Computed values

Formula	Space group	Functional	Result
Ag3Cu	P63/mmc	SOGGA	N(E) within ~0.2 eV of EF 0.316 states/eV per atom
Li2GaBSe4	I-4	hybrid DFT (HSE06)	calculated lowest direct bandgap 3.475 eV